Simulation summary

r2SCAN+rVV10 with HSE06 band edges run on tetragonal Bi2O2Se(101)/fluorite CaF2(111) junction finished: valence offset (film less substrate) = 4.97 eV, conduction offset (film less substrate) = -3.58 eV
r2SCAN+rVV10 run on orthorhombic Pd2B(110) on a tetragonal ScVO4(100) substrate finished: shortest distance across = 2.18 Å, interface dipole = -0.603 eV
r2SCAN+rVV10 run on rutile CoF2(101) on a tetragonal SnO2(101) substrate, lattice match 3 finished: work of separation = 2.62 J/m², shortest distance across = 1.97 Å, interface dipole = -0.310 eV
r2SCAN+rVV10 with HSE06 band edges run on fcc Pd(111) on trigonal CaMg2N2(0001) (remark: this method failed a lab check: a barrier's change between two metals on one substrate) finished: electron barrier = 2.71 eV, hole barrier = 0.599 eV
r2SCAN+rVV10 with HSE06 band edges run on tetragonal CuBSe2(101)/rhombohedral BiAlO3(11-20) junction finished: valence offset (film less substrate) = 3.06 eV, conduction offset (film less substrate) = 1.72 eV
r2SCAN+rVV10 with HSE06 band edges run on orthorhombic GeS(100)/rhombohedral RbSmO2(10-11) junction (remark: 4f levels left out) finished: valence offset (film less substrate) = 1.70 eV, conduction offset (film less substrate) = -1.50 eV
r2SCAN+rVV10 with HSE06 band edges run on monoclinic ScTaO4(010)/orthorhombic MgSiN2(010) junction finished: valence offset (film less substrate) = -1.05 eV, conduction offset (film less substrate) = -0.850 eV
r2SCAN+rVV10 run on cubic YH2(111) on a rhombohedral Sb2Te3(0001) substrate (remark: this method failed a lab check: work of separation) finished: work of separation = 0.876 J/m²
r2SCAN+rVV10 with HSE06 band edges run on tetragonal CuBSe2(110)/cubic BaSnO3(110) junction finished: valence offset (film less substrate) = 2.78 eV, conduction offset (film less substrate) = 2.54 eV
a dielectric-dependent hybrid with spin–orbit coupling run on KxNa1−xNbO3 (x = 0.5)–BaSnxTi1−xO3 (x = 0.5) heterointerface, (001) orientation, at the in-plane lattice constant of SrSnO3 (remark: this method failed a lab check: barrier for electrons) finished: electron barrier from the first layer into the second = 1.61 eV
r2SCAN+rVV10 with HSE06 band edges run on fcc Pt(100) on cubic KNiF3(100) (remark: this method failed a lab check: a barrier's change between two metals on one substrate) finished: electron barrier = 3.57 eV, hole barrier = 2.67 eV
r2SCAN+rVV10 run on Pm-3m NbRh3(100) on Fm-3m BaTe(100) finished: shortest distance across = 2.69 Å, interface dipole = 1.63 eV
r2SCAN+rVV10 with HSE06 band edges run on cubic Si(100)/tetragonal Sr2TiO4(001) junction finished: valence offset (film less substrate) = 3.24 eV, conduction offset (film less substrate) = 0.825 eV
r2SCAN with hybrid band edges run on a-Al2Sn2O7 on top of GaN (remark: a learned potential made the glass; this method failed a lab check: barrier for electrons) finished: electron barrier = -0.0960 eV
r2SCAN+rVV10 run on trigonal Mg4Ta2O9(0001) on a hexagonal MoSe2(0001) substrate finished: work of separation = 0.430 J/m², shortest distance across = 2.82 Å, interface dipole = -0.0201 eV
r2SCAN+rVV10 run on cubic CaTe(100) on a pyrite-type RuTe2(100) substrate finished: work of separation = 0.691 J/m², shortest distance across = 3.06 Å, interface dipole = -0.817 eV